Calculations on MgIn3Sn4 [P4/mmm, no. 123] with r2SCAN (remark: elastically unstable) yield a calculated density of 6.73 g/cm³.

Calculations on La2Pt2Au [P4/mbm, no. 127] with r2SCAN yield a resistivity × MFP, worst axis of 18.5 ×10⁻¹⁶ Ω m².